First-principles data

Task: estimate the DFT-PBE result for Cd substituting for Li in LiRhO2 (I41/amd) (1 in 8) (remark: doubtful).
Answer: net magnetic moment of the simulation cell (spin only) 0.098 μB and largest atomic spin magnetic moment 0.031 μB

Task: estimate the DFT-PBEsol result for Zn substituting for In in Nb3In (Pm-3n) (1 in 8).
Answer: mean density of states in a window of roughly ±0.4 eV centred on EF 1.293 states/eV per atom